| formula | space group | theory | remark | result |
|---|---|---|---|---|
| AlGa6LaN8 | P-42m, no. 111 | GGA-PBEsol | - | elastic modulus C13 136.4 GPa; elastic modulus C33 220.8 GPa; elastic modulus C44 63.55 GPa; isotropic Poisson ratio (VRH) 0.336; longitudinal wave velocity of the polycrystalline aggregate 6.495 km s⁻¹; v_t (polycrystal) 3.226 km s⁻¹ |
| VTiN | P4/mmm, no. 123 | GGA-PBEsol | - | elastic modulus C13 187.7 GPa; elastic modulus C33 492.9 GPa; elastic modulus C44 49.44 GPa; directionally averaged bare plasma frequency 4.617 eV; Drude ħω_p (ab-plane component) 4.599 eV; free-carrier plasma energy in the c direction 4.652 eV |
| GaCuMg2Te4 | I-42m, no. 121 | GGA-PBEsol | - | elastic modulus C13 37.12 GPa; elastic modulus C33 62.98 GPa; elastic modulus C44 19.75 GPa; isotropic Poisson ratio (VRH) 0.338; longitudinal wave velocity of the polycrystalline aggregate 3.720 km s⁻¹; v_t (polycrystal) 1.842 km s⁻¹ |
| Ca2BiI | R-3m | r²SCAN | - | elastic modulus C13 14.77 GPa; elastic modulus C33 38.60 GPa; elastic modulus C44 13.20 GPa; isotropic Poisson ratio (VRH) 0.260; longitudinal wave velocity of the polycrystalline aggregate 3.085 km s⁻¹; v_t (polycrystal) 1.758 km s⁻¹ |
| Al2In2P3Sb | R3m, no. 160 | HSE | - | elastic modulus C13 36.88 GPa; elastic modulus C33 137.8 GPa; elastic modulus C44 32.17 GPa; isotropic Poisson ratio (VRH) 0.272; calculated Vickers hardness (empirical relation) 5.612 GPa; longitudinal wave velocity of the polycrystalline aggregate 5.372 km s⁻¹ |
| Zn4Cd2S3Se3 | P3m1, no. 156 | GGA-PBEsol | - | elastic modulus C13 41.99 GPa; elastic modulus C33 123.3 GPa; elastic modulus C44 20.36 GPa; isotropic Poisson ratio (VRH) 0.331; longitudinal wave velocity of the polycrystalline aggregate 4.364 km s⁻¹; v_t (polycrystal) 2.195 km s⁻¹ |
| RhAuS2 | R-3m, no. 166 | GGA-PBEsol | - | elastic modulus C13 104.4 GPa; elastic modulus C33 335.3 GPa; elastic modulus C44 20.41 GPa; isotropic Poisson ratio (VRH) 0.369; longitudinal wave velocity of the polycrystalline aggregate 4.536 km s⁻¹; v_t (polycrystal) 2.067 km s⁻¹ |
| CuTi2Zr | P4/mmm, no. 123 | GGA-PBEsol | - | elastic modulus C13 109.2 GPa; elastic modulus C33 141.9 GPa; elastic modulus C44 70.17 GPa; directionally averaged bare plasma frequency 3.050 eV; Drude ħω_p (ab-plane component) 3.375 eV; free-carrier plasma energy in the c direction 2.265 eV |
| MoPb3O6 | R-3, no. 148 | GGA-PBEsol | - | elastic modulus C13 79.39 GPa; elastic modulus C33 105.0 GPa; elastic modulus C44 15.74 GPa; isotropic Poisson ratio (VRH) 0.412; longitudinal wave velocity of the polycrystalline aggregate 3.642 km s⁻¹; v_t (polycrystal) 1.408 km s⁻¹ |
| SrHgAsH | P3m1 | GGA-PBEsol | - | elastic modulus C13 26.95 GPa; elastic modulus C33 56.77 GPa; elastic modulus C44 32.24 GPa; isotropic Poisson ratio (VRH) 0.255; longitudinal wave velocity of the polycrystalline aggregate 3.470 km s⁻¹; v_t (polycrystal) 1.990 km s⁻¹ |
| Sr2ScO3Cl | P4/nmm | GGA-PBEsol | - | elastic modulus C13 43.82 GPa; elastic modulus C33 110.4 GPa; elastic modulus C44 39.36 GPa; isotropic Poisson ratio (VRH) 0.258; longitudinal wave velocity of the polycrystalline aggregate 5.685 km s⁻¹; v_t (polycrystal) 3.245 km s⁻¹ |
| AgSrSeCl | P4/nmm, no. 129 | GGA-PBEsol | - | elastic modulus C13 33.39 GPa; elastic modulus C33 59.44 GPa; elastic modulus C44 21.32 GPa |
| CaGeTe2 | R-3m, no. 166 | DFT-LDA | - | elastic modulus C13 36.61 GPa; elastic modulus C33 84.56 GPa; elastic modulus C44 47.34 GPa; isotropic Poisson ratio (VRH) 0.230; longitudinal wave velocity of the polycrystalline aggregate 4.170 km s⁻¹; v_t (polycrystal) 2.469 km s⁻¹ |
| Au2RhY | I4/mmm, no. 139 | GGA-PBEsol | - | elastic modulus C13 116.3 GPa; elastic modulus C33 208.0 GPa; elastic modulus C44 73.02 GPa; directionally averaged bare plasma frequency 3.419 eV; Drude ħω_p (ab-plane component) 3.085 eV; free-carrier plasma energy in the c direction 4.005 eV |
| AlInSc2N4 | R-3m, no. 166 | GGA-PBEsol | - | elastic modulus C13 102.9 GPa; elastic modulus C33 422.8 GPa; elastic modulus C44 107.1 GPa; isotropic Poisson ratio (VRH) 0.257; longitudinal wave velocity of the polycrystalline aggregate 8.282 km s⁻¹; v_t (polycrystal) 4.738 km s⁻¹ |
| Ga2TiMg | P4/mmm, no. 123 | GGA-PBEsol | - | elastic modulus C13 60.31 GPa; elastic modulus C33 177.1 GPa; elastic modulus C44 68.89 GPa; directionally averaged bare plasma frequency 4.711 eV; Drude ħω_p (ab-plane component) 4.542 eV; free-carrier plasma energy in the c direction 5.031 eV |
| Bi4Sb2Se3 | P-3m1, no. 164 | DFT-LDA | - | elastic modulus C13 35.83 GPa; elastic modulus C33 69.40 GPa; elastic modulus C44 46.08 GPa; isotropic Poisson ratio (VRH) 0.238 |
| MnCo2AgN | P4/mmm | GGA-PBEsol | - | elastic modulus C13 104.9 GPa; elastic modulus C33 280.1 GPa; elastic modulus C44 62.99 GPa; largest single-site spin moment (m_max) 2.705 μB; isotropic Poisson ratio (VRH) 0.310; longitudinal wave velocity of the polycrystalline aggregate 5.769 km s⁻¹ |
| AgAu2W | P4/mmm, no. 123 | HSE | - | elastic modulus C13 139.3 GPa; elastic modulus C33 194.9 GPa; elastic modulus C44 59.50 GPa; isotropic Poisson ratio (VRH) 0.364; longitudinal wave velocity of the polycrystalline aggregate 3.675 km s⁻¹; v_t (polycrystal) 1.698 km s⁻¹ |
| Cs3Ag3P2 | R-3m | GGA-PBEsol | - | elastic modulus C13 19.07 GPa; elastic modulus C33 44.92 GPa; elastic modulus C44 9.12 GPa; isotropic Poisson ratio (VRH) 0.341; longitudinal wave velocity of the polycrystalline aggregate 2.546 km s⁻¹; v_t (polycrystal) 1.251 km s⁻¹ |
| CdLiTeI | R3m, no. 160 | GGA-PBEsol | - | elastic modulus C13 14.93 GPa; elastic modulus C33 31.81 GPa; elastic modulus C44 6.34 GPa; isotropic Poisson ratio (VRH) 0.344; longitudinal wave velocity of the polycrystalline aggregate 2.783 km s⁻¹; v_t (polycrystal) 1.357 km s⁻¹ |
| Sr4SSe3 | P4/mmm, no. 123 | DFT-LDA | - | elastic modulus C13 16.24 GPa; elastic modulus C33 123.7 GPa; elastic modulus C44 22.96 GPa; isotropic Poisson ratio (VRH) 0.241; longitudinal wave velocity of the polycrystalline aggregate 4.563 km s⁻¹; v_t (polycrystal) 2.666 km s⁻¹ |
| Co4Ni | I4/m | GGA-PBEsol | - | elastic modulus C13 193.3 GPa; elastic modulus C33 329.1 GPa; elastic modulus C44 169.8 GPa; highest Gamma-point phonon wavenumber of the calculated cell 264.1 cm^-1; largest single-site spin moment (m_max) 1.654 μB; isotropic Poisson ratio (VRH) 0.291 |
| Cd8SeTe7 | P-4m2 | GGA-PBEsol | - | elastic modulus C13 36.70 GPa; elastic modulus C33 53.54 GPa; elastic modulus C44 19.96 GPa; isotropic Poisson ratio (VRH) 0.349; longitudinal wave velocity of the polycrystalline aggregate 3.250 km s⁻¹; v_t (polycrystal) 1.565 km s⁻¹ |
| PdNi3Fe2 | P4/mmm, no. 123 | GGA-PBEsol | - | elastic modulus C13 172.0 GPa; elastic modulus C33 298.6 GPa; elastic modulus C44 124.1 GPa; largest single-site spin moment (m_max) 2.673 μB; isotropic Poisson ratio (VRH) 0.312; longitudinal wave velocity of the polycrystalline aggregate 5.929 km s⁻¹ |
| WAl2Cu | P4/mmm | GGA-PBEsol | - | elastic modulus C13 124.4 GPa; elastic modulus C33 205.0 GPa; elastic modulus C44 70.06 GPa; directionally averaged bare plasma frequency 6.616 eV; Drude ħω_p (ab-plane component) 6.715 eV; free-carrier plasma energy in the c direction 6.414 eV |
| CuNi2MnN | P4/mmm, no. 123 | GGA-PBEsol | not the ground state | elastic modulus C13 93.51 GPa; elastic modulus C33 216.5 GPa; elastic modulus C44 50.63 GPa; largest single-site spin moment (m_max) 2.549 μB; isotropic Poisson ratio (VRH) 0.330; longitudinal wave velocity of the polycrystalline aggregate 5.681 km s⁻¹ |
| LiSbSe2 | R-3m, no. 166 | GGA-PBEsol | - | elastic modulus C13 25.25 GPa; elastic modulus C33 61.67 GPa; elastic modulus C44 24.50 GPa; isotropic Poisson ratio (VRH) 0.246; longitudinal wave velocity of the polycrystalline aggregate 3.849 km s⁻¹; v_t (polycrystal) 2.232 km s⁻¹ |
| CdSb2 | P4_32_12, no. 96 | HSE | - | elastic modulus C13 26.55 GPa; elastic modulus C33 58.96 GPa; elastic modulus C44 18.17 GPa; isotropic Poisson ratio (VRH) 0.294; longitudinal wave velocity of the polycrystalline aggregate 3.338 km s⁻¹; v_t (polycrystal) 1.803 km s⁻¹ |
| CuLaGe2 | R-3m, no. 166 | GGA-PBEsol | - | elastic modulus C13 64.46 GPa; elastic modulus C33 130.8 GPa; elastic modulus C44 51.20 GPa; (ρλ)_avg over directions 32.70 10⁻¹⁶ Ω m²; basal-plane ρλ 28.11 10⁻¹⁶ Ω m²; ρ_0 × λ (∥ c) 48.55 10⁻¹⁶ Ω m² |
| Bi4Pt4Ti2Hf | I-42m, no. 121 | GGA-PBEsol | - | elastic modulus C13 96.22 GPa; elastic modulus C33 146.2 GPa; elastic modulus C44 41.99 GPa; isotropic Poisson ratio (VRH) 0.352; longitudinal wave velocity of the polycrystalline aggregate 3.671 km s⁻¹; v_t (polycrystal) 1.753 km s⁻¹ |
| SnSi5C6 | P3m1, no. 156 | GFN1-xTB (tight binding) | - | elastic modulus C13 82.60 GPa; elastic modulus C33 424.6 GPa; elastic modulus C44 96.80 GPa; isotropic Poisson ratio (VRH) 0.244; calculated Vickers hardness (empirical relation) 18.76 GPa; longitudinal wave velocity of the polycrystalline aggregate 9.628 km s⁻¹ |